Relaxed structures from a DFT study of an adlayer of AlF on Ir(100)

They can include metastable forms and reference structures, such as a clean host or a free molecule. Learned potentials proposed many of the starting structures, and made any amorphous part.

A slab (AlFIr80), relaxed in rev-vdW-DF2 with the first 48 atoms held:
82
Lattice="10.9144 0 0 0 10.9144 0 0 0 25" pbc="T T F"
Ir 0 0 6
Ir 2.729 0 6
Ir 5.457 0 6
Ir 8.186 0 6
Ir 0 2.729 6
Ir 2.729 2.729 6
Ir 5.457 2.729 6
Ir 8.186 2.729 6
Ir 0 5.457 6
Ir 2.729 5.457 6
Ir 5.457 5.457 6
Ir 8.186 5.457 6
Ir 0 8.186 6
Ir 2.729 8.186 6
Ir 5.457 8.186 6
Ir 8.186 8.186 6
Ir 1.364 1.364 7.929
Ir 4.093 1.364 7.929
Ir 6.822 1.364 7.929
Ir 9.55 1.364 7.929
Ir 1.364 4.093 7.929
Ir 4.093 4.093 7.929
Ir 6.822 4.093 7.929
Ir 9.55 4.093 7.929
Ir 1.364 6.822 7.929
Ir 4.093 6.822 7.929
Ir 6.822 6.822 7.929
Ir 9.55 6.822 7.929
Ir 1.364 9.55 7.929
Ir 4.093 9.55 7.929
Ir 6.822 9.55 7.929
Ir 9.55 9.55 7.929
Ir 0 0 9.859
Ir 2.729 0 9.859
Ir 5.457 0 9.859
Ir 8.186 0 9.859
Ir 0 2.729 9.859
Ir 2.729 2.729 9.859
Ir 5.457 2.729 9.859
Ir 8.186 2.729 9.859
Ir 0 5.457 9.859
Ir 2.729 5.457 9.859
Ir 5.457 5.457 9.859
Ir 8.186 5.457 9.859
Ir 0 8.186 9.859
Ir 2.729 8.186 9.859
Ir 5.457 8.186 9.859
Ir 8.186 8.186 9.859
Ir 1.365 1.364 11.827
Ir 4.093 1.364 11.817
Ir 6.821 1.364 11.827
Ir 9.55 1.364 11.822
Ir 1.358 4.099 11.814
Ir 4.093 4.093 11.827
Ir 6.828 4.099 11.814
Ir 9.55 4.091 11.822
Ir 1.366 6.822 11.822
Ir 4.093 6.822 11.822
Ir 6.819 6.822 11.822
Ir 9.55 6.822 11.817
Ir 1.358 9.544 11.814
Ir 6.828 9.544 11.814
Ir 4.093 9.55 11.827
Ir 9.55 9.552 11.822
Ir 8.189 2.731 13.643
Ir 10.911 2.731 13.643
Ir 0 5.457 13.64
Ir 2.726 5.461 13.643
Ir 5.46 5.461 13.643
Ir 8.186 5.457 13.64
Ir 0 8.186 13.64
Ir 2.726 8.182 13.643
Ir 5.46 8.182 13.643
Ir 8.186 8.185 13.64
Ir 8.189 10.912 13.643
Ir 10.911 10.912 13.643
Ir 2.725 2.732 13.66
Ir 5.461 2.732 13.66
Ir 2.725 10.911 13.66
Ir 5.461 10.911 13.66
Al 4.093 1.364 15.384
F 4.093 1.365 17.04

A slab (Al4F4Ir80), relaxed in rev-vdW-DF2 with the first 48 atoms held:
88
Lattice="10.9144 0 0 0 10.9144 0 0 0 25" pbc="T T F"
Ir 0 0 6
Ir 2.729 0 6
Ir 5.457 0 6
Ir 8.186 0 6
Ir 0 2.729 6
Ir 2.729 2.729 6
Ir 5.457 2.729 6
Ir 8.186 2.729 6
Ir 0 5.457 6
Ir 2.729 5.457 6
Ir 5.457 5.457 6
Ir 8.186 5.457 6
Ir 0 8.186 6
Ir 2.729 8.186 6
Ir 5.457 8.186 6
Ir 8.186 8.186 6
Ir 1.364 1.364 7.929
Ir 4.093 1.364 7.929
Ir 6.822 1.364 7.929
Ir 9.55 1.364 7.929
Ir 1.364 4.093 7.929
Ir 4.093 4.093 7.929
Ir 6.822 4.093 7.929
Ir 9.55 4.093 7.929
Ir 1.364 6.822 7.929
Ir 4.093 6.822 7.929
Ir 6.822 6.822 7.929
Ir 9.55 6.822 7.929
Ir 1.364 9.55 7.929
Ir 4.093 9.55 7.929
Ir 6.822 9.55 7.929
Ir 9.55 9.55 7.929
Ir 0 0 9.859
Ir 2.729 0 9.859
Ir 5.457 0 9.859
Ir 8.186 0 9.859
Ir 0 2.729 9.859
Ir 2.729 2.729 9.859
Ir 5.457 2.729 9.859
Ir 8.186 2.729 9.859
Ir 0 5.457 9.859
Ir 2.729 5.457 9.859
Ir 5.457 5.457 9.859
Ir 8.186 5.457 9.859
Ir 0 8.186 9.859
Ir 2.729 8.186 9.859
Ir 5.457 8.186 9.859
Ir 8.186 8.186 9.859
Ir 1.364 1.364 11.819
Ir 4.083 1.364 11.81
Ir 6.822 1.364 11.834
Ir 9.56 1.364 11.81
Ir 1.364 4.093 11.819
Ir 4.083 4.093 11.81
Ir 6.822 4.093 11.834
Ir 9.56 4.093 11.81
Ir 1.364 6.822 11.819
Ir 4.083 6.822 11.811
Ir 6.822 6.822 11.834
Ir 9.56 6.822 11.81
Ir 1.364 9.55 11.819
Ir 4.083 9.55 11.811
Ir 6.822 9.55 11.834
Ir 9.56 9.55 11.81
Ir 0.008 0 13.641
Ir 2.721 0 13.641
Ir 0.008 2.729 13.641
Ir 2.721 2.729 13.641
Ir 0.008 5.457 13.641
Ir 2.721 5.457 13.641
Ir 0.008 8.186 13.641
Ir 2.721 8.186 13.641
Ir 5.436 0 13.693
Ir 8.207 0 13.693
Ir 5.436 2.729 13.693
Ir 8.207 2.729 13.692
Ir 5.436 5.457 13.693
Ir 8.207 5.457 13.693
Ir 5.436 8.186 13.693
Ir 8.207 8.186 13.693
Al 6.822 1.364 15.427
Al 6.822 4.093 15.427
Al 6.822 6.821 15.428
Al 6.822 9.55 15.428
F 6.823 0 16.685
F 6.82 2.729 16.686
F 6.823 5.457 16.685
F 6.82 8.186 16.685

A slab (Al4F4Ir80), relaxed in rev-vdW-DF2 with the first 48 atoms held:
88
Lattice="10.9144 0 0 0 10.9144 0 0 0 25" pbc="T T F"
Ir 0 0 6
Ir 2.729 0 6
Ir 5.457 0 6
Ir 8.186 0 6
Ir 0 2.729 6
Ir 2.729 2.729 6
Ir 5.457 2.729 6
Ir 8.186 2.729 6
Ir 0 5.457 6
Ir 2.729 5.457 6
Ir 5.457 5.457 6
Ir 8.186 5.457 6
Ir 0 8.186 6
Ir 2.729 8.186 6
Ir 5.457 8.186 6
Ir 8.186 8.186 6
Ir 1.364 1.364 7.929
Ir 4.093 1.364 7.929
Ir 6.822 1.364 7.929
Ir 9.55 1.364 7.929
Ir 1.364 4.093 7.929
Ir 4.093 4.093 7.929
Ir 6.822 4.093 7.929
Ir 9.55 4.093 7.929
Ir 1.364 6.822 7.929
Ir 4.093 6.822 7.929
Ir 6.822 6.822 7.929
Ir 9.55 6.822 7.929
Ir 1.364 9.55 7.929
Ir 4.093 9.55 7.929
Ir 6.822 9.55 7.929
Ir 9.55 9.55 7.929
Ir 0 0 9.859
Ir 2.729 0 9.859
Ir 5.457 0 9.859
Ir 8.186 0 9.859
Ir 0 2.729 9.859
Ir 2.729 2.729 9.859
Ir 5.457 2.729 9.859
Ir 8.186 2.729 9.859
Ir 0 5.457 9.859
Ir 2.729 5.457 9.859
Ir 5.457 5.457 9.859
Ir 8.186 5.457 9.859
Ir 0 8.186 9.859
Ir 2.729 8.186 9.859
Ir 5.457 8.186 9.859
Ir 8.186 8.186 9.859
Ir 1.367 1.367 11.835
Ir 4.093 1.355 11.809
Ir 6.819 1.367 11.835
Ir 9.55 1.351 11.808
Ir 1.355 4.093 11.809
Ir 6.83 4.093 11.809
Ir 9.55 4.093 11.828
Ir 1.367 6.819 11.835
Ir 4.093 6.83 11.809
Ir 6.819 6.819 11.835
Ir 9.55 6.835 11.808
Ir 1.35 9.55 11.808
Ir 4.093 9.55 11.828
Ir 6.835 9.55 11.808
Ir 9.55 9.55 11.829
Ir 4.093 4.093 11.851
Ir 8.189 8.19 13.646
Ir 10.911 8.189 13.646
Ir 8.189 10.911 13.646
Ir 10.911 10.911 13.646
Ir 2.72 2.72 13.699
Ir 5.466 2.72 13.699
Ir 8.194 2.727 13.66
Ir 10.906 2.727 13.66
Ir 2.72 5.466 13.699
Ir 5.466 5.466 13.699
Ir 8.194 5.459 13.66
Ir 10.906 5.459 13.66
Ir 2.727 8.194 13.66
Ir 5.459 8.194 13.66
Ir 2.727 10.906 13.66
Ir 5.459 10.906 13.66
Al 4.092 1.364 15.407
Al 1.362 4.092 15.406
Al 6.825 4.092 15.406
Al 4.092 6.823 15.407
F 4.092 1.317 17.055
F 1.314 4.094 17.055
F 6.872 4.092 17.055
F 4.093 6.87 17.055

A slab (Al6F6Ir80), relaxed in rev-vdW-DF2 with the first 48 atoms held:
92
Lattice="10.9144 0 0 0 10.9144 0 0 0 25" pbc="T T F"
Ir 0 0 6
Ir 2.729 0 6
Ir 5.457 0 6
Ir 8.186 0 6
Ir 0 2.729 6
Ir 2.729 2.729 6
Ir 5.457 2.729 6
Ir 8.186 2.729 6
Ir 0 5.457 6
Ir 2.729 5.457 6
Ir 5.457 5.457 6
Ir 8.186 5.457 6
Ir 0 8.186 6
Ir 2.729 8.186 6
Ir 5.457 8.186 6
Ir 8.186 8.186 6
Ir 1.364 1.364 7.929
Ir 4.093 1.364 7.929
Ir 6.822 1.364 7.929
Ir 9.55 1.364 7.929
Ir 1.364 4.093 7.929
Ir 4.093 4.093 7.929
Ir 6.822 4.093 7.929
Ir 9.55 4.093 7.929
Ir 1.364 6.822 7.929
Ir 4.093 6.822 7.929
Ir 6.822 6.822 7.929
Ir 9.55 6.822 7.929
Ir 1.364 9.55 7.929
Ir 4.093 9.55 7.929
Ir 6.822 9.55 7.929
Ir 9.55 9.55 7.929
Ir 0 0 9.859
Ir 2.729 0 9.859
Ir 5.457 0 9.859
Ir 8.186 0 9.859
Ir 0 2.729 9.859
Ir 2.729 2.729 9.859
Ir 5.457 2.729 9.859
Ir 8.186 2.729 9.859
Ir 0 5.457 9.859
Ir 2.729 5.457 9.859
Ir 5.457 5.457 9.859
Ir 8.186 5.457 9.859
Ir 0 8.186 9.859
Ir 2.729 8.186 9.859
Ir 5.457 8.186 9.859
Ir 8.186 8.186 9.859
Ir 1.378 1.378 11.799
Ir 4.08 1.365 11.802
Ir 6.819 1.371 11.823
Ir 9.549 1.359 11.817
Ir 1.378 4.079 11.799
Ir 4.08 4.092 11.802
Ir 6.819 4.087 11.823
Ir 9.549 4.099 11.817
Ir 1.367 6.821 11.813
Ir 4.076 6.822 11.802
Ir 6.831 6.821 11.839
Ir 9.551 6.832 11.83
Ir 4.076 9.549 11.802
Ir 9.551 9.54 11.83
Ir 1.367 9.551 11.813
Ir 6.831 9.551 11.839
Ir 0.029 0.025 13.635
Ir 2.724 0.004 13.633
Ir 0.012 2.729 13.63
Ir 2.721 2.729 13.638
Ir 0.029 5.432 13.635
Ir 2.724 5.453 13.633
Ir 2.729 8.186 13.639
Ir 5.429 0.002 13.672
Ir 8.189 0.017 13.747
Ir 5.436 2.729 13.688
Ir 8.197 2.729 13.686
Ir 8.189 5.441 13.747
Ir 5.429 5.455 13.672
Ir 0.028 8.186 13.715
Ir 5.422 8.186 13.665
Ir 8.185 8.186 13.876
Al 6.782 1.364 15.443
Al 6.782 4.093 15.443
Al 9.733 6.666 15.404
Al 9.733 9.706 15.404
Al 6.633 6.823 15.483
Al 6.633 9.548 15.483
F 6.642 0.015 16.701
F 6.828 2.729 16.688
F 6.641 5.443 16.701
F 6.499 8.186 16.725
F 9.545 6.583 17.057
F 9.546 9.788 17.057

A slab (Al6F6Ir80), relaxed in rev-vdW-DF2 with the first 48 atoms held:
92
Lattice="10.9144 0 0 0 10.9144 0 0 0 25" pbc="T T F"
Ir 0 0 6
Ir 2.729 0 6
Ir 5.457 0 6
Ir 8.186 0 6
Ir 0 2.729 6
Ir 2.729 2.729 6
Ir 5.457 2.729 6
Ir 8.186 2.729 6
Ir 0 5.457 6
Ir 2.729 5.457 6
Ir 5.457 5.457 6
Ir 8.186 5.457 6
Ir 0 8.186 6
Ir 2.729 8.186 6
Ir 5.457 8.186 6
Ir 8.186 8.186 6
Ir 1.364 1.364 7.929
Ir 4.093 1.364 7.929
Ir 6.822 1.364 7.929
Ir 9.55 1.364 7.929
Ir 1.364 4.093 7.929
Ir 4.093 4.093 7.929
Ir 6.822 4.093 7.929
Ir 9.55 4.093 7.929
Ir 1.364 6.822 7.929
Ir 4.093 6.822 7.929
Ir 6.822 6.822 7.929
Ir 9.55 6.822 7.929
Ir 1.364 9.55 7.929
Ir 4.093 9.55 7.929
Ir 6.822 9.55 7.929
Ir 9.55 9.55 7.929
Ir 0 0 9.859
Ir 2.729 0 9.859
Ir 5.457 0 9.859
Ir 8.186 0 9.859
Ir 0 2.729 9.859
Ir 2.729 2.729 9.859
Ir 5.457 2.729 9.859
Ir 8.186 2.729 9.859
Ir 0 5.457 9.859
Ir 2.729 5.457 9.859
Ir 5.457 5.457 9.859
Ir 8.186 5.457 9.859
Ir 0 8.186 9.859
Ir 2.729 8.186 9.859
Ir 5.457 8.186 9.859
Ir 8.186 8.186 9.859
Ir 1.375 1.356 11.809
Ir 4.092 1.365 11.825
Ir 6.81 1.355 11.805
Ir 9.554 1.367 11.828
Ir 1.354 4.085 11.828
Ir 4.1 4.093 11.807
Ir 6.828 4.09 11.82
Ir 9.545 4.093 11.811
Ir 1.368 6.823 11.827
Ir 4.093 6.821 11.834
Ir 6.816 6.824 11.826
Ir 9.549 6.812 11.845
Ir 1.368 9.565 11.809
Ir 4.101 9.554 11.801
Ir 6.819 9.565 11.808
Ir 9.543 9.557 11.799
Ir 5.462 0.008 13.641
Ir 8.18 0.005 13.638
Ir 5.46 2.721 13.639
Ir 2.735 0 13.661
Ir 0.006 2.713 13.698
Ir 2.741 2.726 13.657
Ir 8.166 2.709 13.652
Ir 2.733 5.444 13.691
Ir 5.452 5.441 13.692
Ir 0.001 8.211 13.672
Ir 2.729 8.203 13.689
Ir 5.457 8.207 13.692
Ir 8.183 8.216 13.675
Ir 10.913 10.907 13.655
Ir 8.178 5.449 13.762
Ir 0.005 5.456 13.754
Al 1.374 1.358 15.382
Al 9.538 3.927 15.39
Al 4.094 6.823 15.435
Al 1.365 6.859 15.447
Al 6.821 6.859 15.448
Al 9.547 6.983 15.47
F 2.732 6.821 16.688
F 5.454 6.818 16.69
F 0.01 6.999 16.698
F 8.174 7.008 16.701
F 1.377 1.333 17.042
F 9.521 4.183 17.037

A slab (Al6F6Ir80), relaxed in rev-vdW-DF2 with the first 48 atoms held:
92
Lattice="10.9144 0 0 0 10.9144 0 0 0 25" pbc="T T F"
Ir 0 0 6
Ir 2.729 0 6
Ir 5.457 0 6
Ir 8.186 0 6
Ir 0 2.729 6
Ir 2.729 2.729 6
Ir 5.457 2.729 6
Ir 8.186 2.729 6
Ir 0 5.457 6
Ir 2.729 5.457 6
Ir 5.457 5.457 6
Ir 8.186 5.457 6
Ir 0 8.186 6
Ir 2.729 8.186 6
Ir 5.457 8.186 6
Ir 8.186 8.186 6
Ir 1.364 1.364 7.929
Ir 4.093 1.364 7.929
Ir 6.822 1.364 7.929
Ir 9.55 1.364 7.929
Ir 1.364 4.093 7.929
Ir 4.093 4.093 7.929
Ir 6.822 4.093 7.929
Ir 9.55 4.093 7.929
Ir 1.364 6.822 7.929
Ir 4.093 6.822 7.929
Ir 6.822 6.822 7.929
Ir 9.55 6.822 7.929
Ir 1.364 9.55 7.929
Ir 4.093 9.55 7.929
Ir 6.822 9.55 7.929
Ir 9.55 9.55 7.929
Ir 0 0 9.859
Ir 2.729 0 9.859
Ir 5.457 0 9.859
Ir 8.186 0 9.859
Ir 0 2.729 9.859
Ir 2.729 2.729 9.859
Ir 5.457 2.729 9.859
Ir 8.186 2.729 9.859
Ir 0 5.457 9.859
Ir 2.729 5.457 9.859
Ir 5.457 5.457 9.859
Ir 8.186 5.457 9.859
Ir 0 8.186 9.859
Ir 2.729 8.186 9.859
Ir 5.457 8.186 9.859
Ir 8.186 8.186 9.859
Ir 1.364 1.368 11.829
Ir 4.093 1.362 11.819
Ir 6.822 1.368 11.828
Ir 9.55 1.362 11.819
Ir 1.364 4.096 11.822
Ir 4.093 4.083 11.845
Ir 6.822 4.096 11.823
Ir 9.55 4.083 11.846
Ir 1.365 6.838 11.802
Ir 4.093 6.835 11.802
Ir 6.821 6.838 11.802
Ir 9.55 6.836 11.802
Ir 1.364 9.531 11.796
Ir 6.822 9.531 11.796
Ir 4.093 9.552 11.819
Ir 9.55 9.552 11.819
Ir 0.002 8.19 13.636
Ir 2.727 8.19 13.637
Ir 5.459 8.19 13.636
Ir 8.184 8.19 13.636
Ir 0.01 10.892 13.65
Ir 2.719 10.892 13.65
Ir 5.467 10.892 13.65
Ir 8.176 10.892 13.65
Ir 0.003 5.488 13.674
Ir 2.725 5.487 13.674
Ir 5.461 5.488 13.674
Ir 8.182 5.488 13.674
Ir 0.003 2.722 13.76
Ir 2.726 2.722 13.759
Ir 5.46 2.722 13.759
Ir 8.184 2.722 13.761
Al 4.093 1.187 15.382
Al 9.55 1.188 15.383
Al 1.363 4.16 15.458
Al 6.822 4.161 15.457
Al 4.094 4.252 15.466
Al 9.549 4.254 15.465
F 0.005 4.267 16.703
F 2.723 4.268 16.703
F 5.462 4.269 16.703
F 8.181 4.268 16.704
F 4.094 1.399 17.035
F 9.551 1.397 17.035

A slab (Al6F6Ir80), relaxed in rev-vdW-DF2 with the first 48 atoms held:
92
Lattice="10.9144 0 0 0 10.9144 0 0 0 25" pbc="T T F"
Ir 0 0 6
Ir 2.729 0 6
Ir 5.457 0 6
Ir 8.186 0 6
Ir 0 2.729 6
Ir 2.729 2.729 6
Ir 5.457 2.729 6
Ir 8.186 2.729 6
Ir 0 5.457 6
Ir 2.729 5.457 6
Ir 5.457 5.457 6
Ir 8.186 5.457 6
Ir 0 8.186 6
Ir 2.729 8.186 6
Ir 5.457 8.186 6
Ir 8.186 8.186 6
Ir 1.364 1.364 7.929
Ir 4.093 1.364 7.929
Ir 6.822 1.364 7.929
Ir 9.55 1.364 7.929
Ir 1.364 4.093 7.929
Ir 4.093 4.093 7.929
Ir 6.822 4.093 7.929
Ir 9.55 4.093 7.929
Ir 1.364 6.822 7.929
Ir 4.093 6.822 7.929
Ir 6.822 6.822 7.929
Ir 9.55 6.822 7.929
Ir 1.364 9.55 7.929
Ir 4.093 9.55 7.929
Ir 6.822 9.55 7.929
Ir 9.55 9.55 7.929
Ir 0 0 9.859
Ir 2.729 0 9.859
Ir 5.457 0 9.859
Ir 8.186 0 9.859
Ir 0 2.729 9.859
Ir 2.729 2.729 9.859
Ir 5.457 2.729 9.859
Ir 8.186 2.729 9.859
Ir 0 5.457 9.859
Ir 2.729 5.457 9.859
Ir 5.457 5.457 9.859
Ir 8.186 5.457 9.859
Ir 0 8.186 9.859
Ir 2.729 8.186 9.859
Ir 5.457 8.186 9.859
Ir 8.186 8.186 9.859
Ir 1.37 1.357 11.815
Ir 4.103 1.377 11.804
Ir 6.812 1.366 11.812
Ir 9.538 1.368 11.841
Ir 1.373 4.095 11.808
Ir 4.08 4.105 11.806
Ir 6.818 4.086 11.817
Ir 9.553 4.097 11.828
Ir 1.368 6.829 11.817
Ir 4.106 6.809 11.805
Ir 6.812 6.819 11.808
Ir 9.548 6.818 11.828
Ir 1.373 9.548 11.812
Ir 4.083 9.537 11.804
Ir 9.562 9.546 11.841
Ir 6.816 9.557 11.815
Ir 2.749 0.009 13.647
Ir 2.734 2.734 13.634
Ir 5.431 2.743 13.648
Ir 2.738 5.455 13.638
Ir 5.448 5.459 13.638
Ir 2.755 8.171 13.648
Ir 5.452 8.18 13.634
Ir 5.436 10.905 13.646
Ir 0.024 0.005 13.743
Ir 0.026 2.736 13.676
Ir 0.017 5.451 13.691
Ir 8.169 5.463 13.691
Ir 8.16 8.178 13.676
Ir 8.162 10.909 13.743
Ir 8.173 2.736 13.765
Ir 0.013 8.179 13.765
Al 6.631 1.375 15.38
Al 9.585 4.094 15.448
Al 9.515 6.821 15.448
Al 1.555 9.54 15.38
Al 9.679 1.365 15.482
Al 9.421 9.549 15.482
F 9.55 0 16.717
F 9.733 2.742 16.705
F 9.55 5.457 16.694
F 9.367 8.172 16.705
F 6.825 1.373 17.035
F 1.36 9.54 17.035

A slab (Al8F8Ir80), relaxed in rev-vdW-DF2 with the first 48 atoms held:
96
Lattice="10.9144 0 0 0 10.9144 0 0 0 25" pbc="T T F"
Ir 0 0 6
Ir 2.729 0 6
Ir 5.457 0 6
Ir 8.186 0 6
Ir 0 2.729 6
Ir 2.729 2.729 6
Ir 5.457 2.729 6
Ir 8.186 2.729 6
Ir 0 5.457 6
Ir 2.729 5.457 6
Ir 5.457 5.457 6
Ir 8.186 5.457 6
Ir 0 8.186 6
Ir 2.729 8.186 6
Ir 5.457 8.186 6
Ir 8.186 8.186 6
Ir 1.364 1.364 7.929
Ir 4.093 1.364 7.929
Ir 6.822 1.364 7.929
Ir 9.55 1.364 7.929
Ir 1.364 4.093 7.929
Ir 4.093 4.093 7.929
Ir 6.822 4.093 7.929
Ir 9.55 4.093 7.929
Ir 1.364 6.822 7.929
Ir 4.093 6.822 7.929
Ir 6.822 6.822 7.929
Ir 9.55 6.822 7.929
Ir 1.364 9.55 7.929
Ir 4.093 9.55 7.929
Ir 6.822 9.55 7.929
Ir 9.55 9.55 7.929
Ir 0 0 9.859
Ir 2.729 0 9.859
Ir 5.457 0 9.859
Ir 8.186 0 9.859
Ir 0 2.729 9.859
Ir 2.729 2.729 9.859
Ir 5.457 2.729 9.859
Ir 8.186 2.729 9.859
Ir 0 5.457 9.859
Ir 2.729 5.457 9.859
Ir 5.457 5.457 9.859
Ir 8.186 5.457 9.859
Ir 0 8.186 9.859
Ir 2.729 8.186 9.859
Ir 5.457 8.186 9.859
Ir 8.186 8.186 9.859
Ir 1.382 1.364 11.792
Ir 4.076 1.364 11.792
Ir 6.831 1.364 11.831
Ir 9.541 1.364 11.831
Ir 1.381 4.093 11.792
Ir 4.076 4.093 11.792
Ir 6.831 4.093 11.831
Ir 9.541 4.093 11.831
Ir 1.381 6.822 11.792
Ir 4.076 6.822 11.792
Ir 6.83 6.822 11.831
Ir 9.541 6.822 11.831
Ir 4.076 9.55 11.792
Ir 6.83 9.55 11.831
Ir 1.382 9.55 11.792
Ir 9.541 9.55 11.831
Ir 2.729 0 13.627
Ir 2.729 2.729 13.627
Ir 2.729 5.457 13.627
Ir 2.729 8.186 13.627
Ir 0.037 0 13.658
Ir 5.42 0 13.657
Ir 0.038 2.729 13.656
Ir 5.419 2.728 13.656
Ir 0.038 5.457 13.658
Ir 5.42 5.457 13.658
Ir 0.038 8.186 13.657
Ir 5.419 8.186 13.657
Ir 8.186 0 13.846
Ir 8.186 5.457 13.847
Ir 8.186 2.729 13.855
Ir 8.186 8.186 13.855
Al 6.589 1.365 15.458
Al 9.781 1.365 15.458
Al 6.591 4.093 15.457
Al 9.783 4.093 15.458
Al 6.59 6.822 15.459
Al 9.783 6.822 15.458
Al 6.588 9.549 15.459
Al 9.781 9.549 15.458
F 9.816 0 16.729
F 6.545 2.728 16.729
F 9.827 2.729 16.73
F 6.556 5.458 16.729
F 9.818 5.457 16.729
F 6.545 8.186 16.73
F 9.826 8.185 16.73
F 6.554 10.913 16.729

A slab (Al8F8Ir80), relaxed in rev-vdW-DF2 with the first 48 atoms held:
96
Lattice="10.9144 0 0 0 10.9144 0 0 0 25" pbc="T T F"
Ir 0 0 6
Ir 2.729 0 6
Ir 5.457 0 6
Ir 8.186 0 6
Ir 0 2.729 6
Ir 2.729 2.729 6
Ir 5.457 2.729 6
Ir 8.186 2.729 6
Ir 0 5.457 6
Ir 2.729 5.457 6
Ir 5.457 5.457 6
Ir 8.186 5.457 6
Ir 0 8.186 6
Ir 2.729 8.186 6
Ir 5.457 8.186 6
Ir 8.186 8.186 6
Ir 1.364 1.364 7.929
Ir 4.093 1.364 7.929
Ir 6.822 1.364 7.929
Ir 9.55 1.364 7.929
Ir 1.364 4.093 7.929
Ir 4.093 4.093 7.929
Ir 6.822 4.093 7.929
Ir 9.55 4.093 7.929
Ir 1.364 6.822 7.929
Ir 4.093 6.822 7.929
Ir 6.822 6.822 7.929
Ir 9.55 6.822 7.929
Ir 1.364 9.55 7.929
Ir 4.093 9.55 7.929
Ir 6.822 9.55 7.929
Ir 9.55 9.55 7.929
Ir 0 0 9.859
Ir 2.729 0 9.859
Ir 5.457 0 9.859
Ir 8.186 0 9.859
Ir 0 2.729 9.859
Ir 2.729 2.729 9.859
Ir 5.457 2.729 9.859
Ir 8.186 2.729 9.859
Ir 0 5.457 9.859
Ir 2.729 5.457 9.859
Ir 5.457 5.457 9.859
Ir 8.186 5.457 9.859
Ir 0 8.186 9.859
Ir 2.729 8.186 9.859
Ir 5.457 8.186 9.859
Ir 8.186 8.186 9.859
Ir 1.364 1.364 11.798
Ir 4.093 1.364 11.835
Ir 6.822 1.364 11.798
Ir 9.55 1.364 11.835
Ir 1.364 4.093 11.798
Ir 4.093 4.093 11.835
Ir 6.822 4.093 11.798
Ir 9.55 4.093 11.835
Ir 1.364 6.822 11.798
Ir 4.093 6.822 11.835
Ir 6.822 6.822 11.798
Ir 9.55 6.822 11.835
Ir 1.364 9.55 11.798
Ir 4.093 9.55 11.835
Ir 6.822 9.55 11.798
Ir 9.55 9.55 11.835
Ir 0.015 0 13.689
Ir 2.714 0 13.689
Ir 5.472 0 13.689
Ir 8.171 0 13.689
Ir 0.015 2.729 13.689
Ir 2.714 2.729 13.689
Ir 5.472 2.729 13.689
Ir 8.171 2.729 13.689
Ir 0.015 5.457 13.689
Ir 2.714 5.457 13.689
Ir 5.472 5.457 13.689
Ir 8.171 5.457 13.689
Ir 0.015 8.186 13.689
Ir 2.714 8.186 13.689
Ir 5.472 8.186 13.689
Ir 8.171 8.186 13.689
Al 4.093 1.364 15.423
Al 9.55 1.364 15.423
Al 4.093 4.093 15.423
Al 9.55 4.093 15.423
Al 4.093 6.822 15.422
Al 9.55 6.822 15.423
Al 4.093 9.55 15.423
Al 9.55 9.55 15.423
F 4.092 0 16.687
F 9.549 0 16.687
F 4.094 2.729 16.687
F 9.551 2.729 16.687
F 4.093 5.457 16.687
F 9.55 5.457 16.687
F 4.094 8.186 16.687
F 9.551 8.186 16.687

A slab (Al8F8Ir80), relaxed in rev-vdW-DF2 with the first 48 atoms held:
96
Lattice="10.9144 0 0 0 10.9144 0 0 0 25" pbc="T T F"
Ir 0 0 6
Ir 2.729 0 6
Ir 5.457 0 6
Ir 8.186 0 6
Ir 0 2.729 6
Ir 2.729 2.729 6
Ir 5.457 2.729 6
Ir 8.186 2.729 6
Ir 0 5.457 6
Ir 2.729 5.457 6
Ir 5.457 5.457 6
Ir 8.186 5.457 6
Ir 0 8.186 6
Ir 2.729 8.186 6
Ir 5.457 8.186 6
Ir 8.186 8.186 6
Ir 1.364 1.364 7.929
Ir 4.093 1.364 7.929
Ir 6.822 1.364 7.929
Ir 9.55 1.364 7.929
Ir 1.364 4.093 7.929
Ir 4.093 4.093 7.929
Ir 6.822 4.093 7.929
Ir 9.55 4.093 7.929
Ir 1.364 6.822 7.929
Ir 4.093 6.822 7.929
Ir 6.822 6.822 7.929
Ir 9.55 6.822 7.929
Ir 1.364 9.55 7.929
Ir 4.093 9.55 7.929
Ir 6.822 9.55 7.929
Ir 9.55 9.55 7.929
Ir 0 0 9.859
Ir 2.729 0 9.859
Ir 5.457 0 9.859
Ir 8.186 0 9.859
Ir 0 2.729 9.859
Ir 2.729 2.729 9.859
Ir 5.457 2.729 9.859
Ir 8.186 2.729 9.859
Ir 0 5.457 9.859
Ir 2.729 5.457 9.859
Ir 5.457 5.457 9.859
Ir 8.186 5.457 9.859
Ir 0 8.186 9.859
Ir 2.729 8.186 9.859
Ir 5.457 8.186 9.859
Ir 8.186 8.186 9.859
Ir 1.364 1.364 11.794
Ir 4.093 1.358 11.832
Ir 6.822 1.364 11.795
Ir 9.55 1.371 11.832
Ir 1.352 4.083 11.82
Ir 4.093 4.096 11.795
Ir 6.834 4.083 11.821
Ir 9.55 4.096 11.805
Ir 1.364 6.822 11.818
Ir 4.093 6.83 11.842
Ir 6.822 6.822 11.818
Ir 9.55 6.813 11.842
Ir 4.093 9.547 11.805
Ir 9.55 9.547 11.795
Ir 1.377 9.56 11.82
Ir 6.809 9.56 11.821
Ir 2.736 2.733 13.647
Ir 5.45 2.733 13.647
Ir 8.193 10.91 13.647
Ir 10.908 10.91 13.647
Ir 2.714 0.013 13.692
Ir 5.471 0.013 13.692
Ir 0.015 2.715 13.692
Ir 8.171 2.716 13.692
Ir 2.731 5.434 13.67
Ir 5.455 5.435 13.671
Ir 8.188 8.208 13.67
Ir 10.912 8.209 13.67
Ir 0.007 5.459 13.752
Ir 8.18 5.458 13.751
Ir 2.722 8.184 13.752
Ir 5.463 8.184 13.751
Al 1.364 1.364 15.388
Al 6.822 1.364 15.388
Al 9.551 3.935 15.396
Al 4.091 9.708 15.396
Al 4.094 6.657 15.478
Al 1.365 6.821 15.467
Al 6.822 6.822 15.465
Al 9.55 6.986 15.478
F 2.718 6.624 16.701
F 5.47 6.627 16.701
F 0.011 7.019 16.701
F 8.173 7.016 16.701
F 1.364 1.364 17.045
F 6.821 1.364 17.045
F 9.554 4.259 17.029
F 4.089 9.384 17.029
